| formula | case | method | remark | result |
|---|---|---|---|---|
| the gas-phase reaction BH2Me → BHMe + H | - | CCSD(T)//PBE0-D3(BJ) | not checked against measurements | bond dissociation enthalpy at 298 K 435.3 kJ/mol |
| gas-phase reaction LaBr3 → LaBr2 + Br | - | CCSD(T)//PBE0-D3(BJ) | not checked against measurements | bond dissociation enthalpy at 298 K 449.2 kJ/mol |
| gas-phase reaction MoCl3(OiPr)2 → MoCl3(OiPr) + OiPr | - | PBE0-D3(BJ) | not checked against measurements | bond dissociation enthalpy at 298 K 256.9 kJ/mol; reaction entropy at 298 K and 1 bar 206 J/(mol K) |
| gas-phase reaction ScHCl2 → ScCl2 + H | - | ωB97M(2)//PBE0-D3(BJ) | not checked against measurements | bond dissociation enthalpy at 298 K 286.0 kJ/mol |
| gas-phase reaction ZnHCl → ZnCl + H | - | PBE0-D3(BJ) | - | bond dissociation enthalpy at 298 K 319.5 kJ/mol; reaction entropy at 298 K and 1 bar 115 J/(mol K) |
| gas-phase reaction Ga(NH2)2(NMe2) → Ga(NH2)(NMe2) + NH2 | - | PBE0-D3(BJ) | not checked against measurements | bond dissociation enthalpy at 298 K 360.3 kJ/mol; reaction entropy at 298 K and 1 bar 164 J/(mol K) |
| gas-phase reaction Si(OMe)3(OiPr) → Si(OMe)3 + OiPr | - | ωB97M-V//PBE0-D3(BJ) | not checked against measurements | bond dissociation enthalpy at 298 K 531.6 kJ/mol; Gibbs energy of reaction at 298 K and 1 bar 474 kJ/mol; Gibbs energy of reaction at 500 K and 1 bar 432 kJ/mol; Gibbs energy of reaction at 700 K and 1 bar 391 kJ/mol |
| gas-phase reaction GeH3Br → GeH2Br + H | - | ωB97M-V//PBE0-D3(BJ) | - | bond dissociation enthalpy at 298 K 340.7 kJ/mol; Gibbs energy of reaction at 298 K and 1 bar 303 kJ/mol; Gibbs energy of reaction at 500 K and 1 bar 277 kJ/mol; Gibbs energy of reaction at 700 K and 1 bar 250 kJ/mol |
| gas-phase reaction TiF4(NH2Me) → TiF4 + MeNH2 | - | CCSD(T)//PBE0-D3(BJ) | not checked against measurements | bond dissociation enthalpy at 298 K 94.4 kJ/mol |
| gas-phase reaction Ir(dmamp)3 → Ir(dmamp)2 + dmamp | dmamp: 1-dimethylamino-2-methyl-2-propoxo | r2SCAN-D4//PBE0-D3(BJ) | not checked against measurements; the functionals disagree widely | bond dissociation enthalpy at 298 K 167.5 kJ/mol |
| gas-phase reaction ZnCl2(NH3) → ZnCl2 + NH3 | - | PBE0-D3(BJ) | not checked against measurements | bond dissociation enthalpy at 298 K 84.4 kJ/mol; reaction entropy at 298 K and 1 bar 98 J/(mol K) |
| gas-phase reaction Ca(triaz)2 → Ca(triaz) + triaz | triaz: 1,3-diisopropyltriazenido | PBE0-D3(BJ) | not checked against measurements | bond dissociation enthalpy at 298 K 402.4 kJ/mol; reaction entropy at 298 K and 1 bar 198 J/(mol K) |
| gas-phase reaction WFCl5 → WFCl4 + Cl | - | CCSD(T)//PBE0-D3(BJ) | - | bond dissociation enthalpy at 298 K 207.5 kJ/mol |
| gas-phase reaction MgCp(iBu) → MgCp + iBu | - | r2SCAN-D4//PBE0-D3(BJ) | not checked against measurements | bond dissociation enthalpy at 298 K 226.5 kJ/mol |
| gas-phase reaction Ga(NCO)3 → Ga(NCO)2 + NCO | - | r2SCAN-D4//PBE0-D3(BJ) | not checked against measurements | bond dissociation enthalpy at 298 K 390.0 kJ/mol |
| gas-phase reaction Ag(hfac)(PMe3) → Ag(hfac) + PMe3 | hfac: hexafluoroacetylacetonato | PBE0-D3(BJ) | not checked against measurements | bond dissociation enthalpy at 298 K 176.1 kJ/mol; reaction entropy at 298 K and 1 bar 149 J/(mol K) |
| gas-phase reaction NbCl4(NHtBu) → NbCl4 + NHtBu | - | CCSD(T)//PBE0-D3(BJ) | not checked against measurements | bond dissociation enthalpy at 298 K 267.6 kJ/mol |
| the gas-phase reaction TiEt2 → TiEt + Et | - | r2SCAN-D4//PBE0-D3(BJ) | a ground state's spin is unsure | bond dissociation enthalpy at 298 K 236.5 kJ/mol |
| gas-phase reaction Cu(hfac)2(NH2Me) → Cu(hfac)2 + MeNH2 | hfac: hexafluoroacetylacetonato | r2SCAN-D4//PBE0-D3(BJ) | this method missed its lab check | bond dissociation enthalpy at 298 K 72.8 kJ/mol |
| the gas-phase reaction Y(OEt)3 → Y(OEt)2 + OEt | - | ωB97M(2)//PBE0-D3(BJ) | not checked against measurements | bond dissociation enthalpy at 298 K 451.2 kJ/mol |
| the gas-phase reaction GaMe3 → GaMe2 + Me | - | CCSD(T)//PBE0-D3(BJ) | not checked against measurements | bond dissociation enthalpy at 298 K 319.2 kJ/mol |
| the gas-phase reaction In(NH2)(NMe2)2 → In(NH2)(NMe2) + NMe2 | - | ωB97M(2)//PBE0-D3(BJ) | not checked against measurements | bond dissociation enthalpy at 298 K 242.1 kJ/mol |
| the gas-phase reaction PMeCl2 → PCl2 + Me | - | ωB97M(2)//PBE0-D3(BJ) | - | bond dissociation enthalpy at 298 K 301.1 kJ/mol |
| gas-phase reaction Nb(NtBu)F3 → Nb(NtBu)F2 + F | - | ωB97M(2)//PBE0-D3(BJ) | not checked against measurements | bond dissociation enthalpy at 298 K 596.9 kJ/mol |